Computed values

gas-phase ligand exchange MoH2Cp2 + BCl3 → MoHCp2Cl + BHCl2 by PBE0-D3(BJ)//ωB97X-D3(BJ) (remark: not checked against measurements) => singlet TS enthalpy relative to isolated reactants (T = 298 K) 31.6 kJ/mol